DFT results

Ag8Ta [I4/mmm], ε_biax = -0.8% in the (001) plane | PET-OMat-S (machine-learned potential) | volume per atom: 17.8 A^3/atom